According to r2SCAN+rVV10, a t-ZrO₂ (001) slab in vacuum (P42/nmc, 6 cation layers) (indexed on a 3.6 × 3.6 × 5.2 Å cell, with 4 H2O taken up on each face per 26 Å² cell) (remark: not checked against measurements; it may have no barrier to the lower form; some molecules are loosely bound and turn easily; sensitive to the arrangement of H; only metastable; the k-mesh can miss a band edge) has an IP (average of both sides) of 7.42 eV, a mean of the top- and bottom-surface EAs of 2.86 eV and a calculated bandgap energy (counting any surface states) of 4.56 eV. At the r2SCAN+rVV10 level, a 4-layer-thick WSe₂ film with an AbA–CaC–AcA–CaC stacking pattern (sites lettered from the bottom, anions in capitals) (remark: not checked against measurements) shows a vacuum-aligned VBM at Γ (upper-side vacuum) of -5.079 eV, a VBM weight on layer 1 from the bottom of 13 %, a VBM weight on layer 2 from the bottom of 42 %, a VBM weight on layer 3 from the bottom of 37 %, a VBM weight on layer 4 from the bottom of 9 % and a CBM at 0.53 of Γ→K vs. vacuum (top surface) of -3.819 eV.